DFT results

| Compound | Space group | Case | Method | Average volume per atom [A^3/atom] |
|---|---|---|---|---|
| Sr₂CoVO₆ | P4/mmm, tetragonal | at 8 GPa | PBEsol | 10.5 |
| SiGe5P8 | Pm | - | SevenNet-0 (machine-learned potential) | 23.2 |